Calculated properties

Within LAK on r²SCAN geometries, an O atom (bonded to 2 In, 1 Ga and 1 Zn; 3.75 Å from the defect) at interstitial H (charge -1; as a hydroxyl; nearest metals Zn at 2.5 Å, Zn at 2.5 Å, Zn at 2.5 Å, Ga at 3.2 Å and Ga at 3.2 Å) in amorphous In-Ga-Zn oxide (In:Ga:Zn = 1:2:1) (remark: such values missed their lab check; a learned potential made the glass; metals trap two of the electrons, and in HSE06 such forms are almost never as stable as charge +1; includes a lasting rearrangement of the glass) is found to have an oxygen-17 quadrupolar coupling C_Q of 2.02 MHz.